Calculated properties

r2SCAN+U gives Li6NiCo(CO3)2(PO4)2 (Pm) a mean spins with what they induce (Ni) of 2 μB and a mean spins with what they induce (Co) of 3 μB.